GaAs, tellurium replacing arsenic, using elemental reference phases for the atomic chemical potentials by HSE06 (remark: not checked against measurements) → formation energy with Fermi level in mid gap 0.39 eV, most stable charge with Fermi level in mid gap 1 e, formation energy with Fermi level at valence band top (charge +1) -0.29 eV
Si, argon interstitial, using elemental reference phases for the atomic chemical potentials by r2SCAN with HSE06 band edges (remark: a lower state may be missing; not checked against measurements) → formation energy with Fermi level in mid gap 6.60 eV, most stable charge with Fermi level in mid gap 0.00 e
cristobalite-like GeSe$_{2}$ (I$\bar{4}$2d, No. 122), aluminum replacing germanium, using elemental reference phases for the atomic chemical potentials by r2SCAN+rVV10 with HSE06 band edges (remark: not checked against measurements) → formation energy with Fermi level in mid gap -1.52 eV, most stable charge with Fermi level in mid gap -1 e
AlSb, phosphorus replacing antimony, using elemental reference phases for the atomic chemical potentials by rev-vdW-DF2 with HSE06 band edges (remark: not checked against measurements) → formation energy with Fermi level in mid gap -0.70 eV, most stable charge with Fermi level in mid gap 0.00 e
YAl$_{3}$N$_{4}$ (Cm, No. 8), chromium replacing aluminum, atomically ordered alloy, substitution at the 2a Wyckoff site, 4 neighbouring N atoms, average site–N distance 1.95 Å, atoms exchanged with the pure elements by r2SCAN with HSE06 band edges (remark: not checked against measurements) → formation energy with Fermi level in mid gap 2.16 eV, most stable charge with Fermi level in mid gap 1 e
1T-HfS2 (P-3m1), Sc on Hf's site, with the pure elements as reservoirs by HSE06 (remark: a hybrid suits this metal reservoir poorly; not checked against measurements) → formation energy with Fermi level in mid gap 0.05 eV, most stable charge with Fermi level in mid gap -1 e, formation energy with Fermi level at valence band top (charge -1) 0.97 eV
sinoite (Si$_{2}$ON$_{2}$), phosphorus interstitial, using elemental reference phases for the atomic chemical potentials by rev-vdW-DF2 with HSE06 band edges (remark: a lower state may be missing; not checked against measurements) → formation energy with Fermi level in mid gap 4.53 eV, most stable charge with Fermi level in mid gap -1 e
α-SnO, germanium replacing tin, using elemental reference phases for the atomic chemical potentials by r2SCAN+rVV10 with HSE06 band edges (remark: an unsure finite-size correction; not checked against measurements) → formation energy with Fermi level in mid gap 0.66 eV, most stable charge with Fermi level in mid gap 0.00 e
tungstenite (WS$_{2}$) (P6$_{3}$/mmc, No. 194), nickel interstitial, using elemental reference phases for the atomic chemical potentials by HSE06 (remark: a lower state may be missing; a hybrid suits this metal reservoir poorly; not checked against measurements) → formation energy with Fermi level in mid gap 0.76 eV, most stable charge with Fermi level in mid gap 0.00 e, formation energy with Fermi level at valence band top (charge +1) 0.34 eV, formation energy with Fermi level at valence band top (charge 0) 0.76 eV
cubic CaF$_{2}$, nitrogen interstitial, using elemental reference phases for the atomic chemical potentials by r2SCAN with HSE06 band edges (remark: a lower state may be missing; not checked against measurements) → formation energy with Fermi level in mid gap 6.84 eV, most stable charge with Fermi level in mid gap 0.00 e
zinc-blende Ge$_{0.5}$Si$_{0.5}$, chromium replacing silicon, using elemental reference phases for the atomic chemical potentials by r2SCAN with HSE06 band edges (remark: not checked against measurements) → formation energy with Fermi level in mid gap 1.94 eV, most stable charge with Fermi level in mid gap 0.00 e
Si2CN4 (Aea2), P on N's site, on the 8b site with 1 C neighbours at a mean 1.21 Å, with the pure elements as reservoirs by HSE06 (remark: not checked against measurements) → formation energy with Fermi level in mid gap 2.71 eV, most stable charge with Fermi level in mid gap 0.00 e, formation energy with Fermi level at valence band top (charge +2) 0.47 eV, formation energy with Fermi level at valence band top (charge +1) 1.51 eV, formation energy with Fermi level at valence band top (charge 0) 2.71 eV